[r2SCAN meta-GGA] intermetallic ScHf5Co6 in Immm, orthorhombic: volume per atom = 15.8 Å^3/atom
[r2SCAN meta-GGA] intermetallic Ni2Zn3 in P4/mmm, tetragonal: volume per atom = 12.0 Å^3/atom